DFT results

DFT (r2SCAN) gives AuSc(1 1 1) (Pm-3m, No. 221) a WF of 3.24 eV.
r²SCAN+rVV10 gives In3Sc(1 1 0) (I4/mmm, No. 139) a WF of 3.99 eV.
DFT (r2SCAN) predicts that GaAu2Sc(1 1 0) (Fm-3m, No. 225) has a WF of 4.22 eV.
DFT (r2SCAN) gives RuSc2Li(1 1 0) (Fm-3m, No. 225) a WF of 3.66 eV.
r²SCAN+rVV10 predicts that full-Heusler Ga2RhLi(1 1 1) has a WF of 3.42 eV.
r²SCAN+rVV10 predicts that ZnAu2Hf(1 1 1) (Fm-3m, No. 225) has a WF of 4.86 eV.
r²SCAN+rVV10 gives In2RhLa(1 1 1) (Cmcm, No. 63) a WF of 3.47 eV.
DFT (r2SCAN) predicts that Mg2LaGe2(1 1 0) (P4/mmm, No. 123) has a WF of 3.71 eV.